{"formula": "(110) ScHfIrCo surface", "sg": "F4̄3m", "case": "4.5 Å thick", "xc": "DFT-PBEsol", "surface energy [J/m²]": 1.8}
{"formula": "Cs₂ZnSnTe₄", "sg": "I4̄2m", "case": "germanium substitutional on tin, 1 of 4 replaced", "xc": "PET-OMat-S (machine-learned potential)", "substitution energy E_sub [eV]": 0.4}